Task: estimate the optB86b-vdW on r2SCAN geometries result for Au solute in hafnium(IV) carbide in No. 225 (chemical-potential range limited by precipitation of the pure elements or by vacancies forming spontaneously, without other compounds as competing phases) (remark: the same calculation in r2SCAN missed its lab check).
Answer: equilibrium activation energy for diffusion by the C vacancy mechanism, relative to its most stable site (Hf-rich limit) 3.74 eV and activation energy for C-vacancy-mediated diffusion at equilibrium under C-rich conditions, referenced to the most stable site 5.16 eV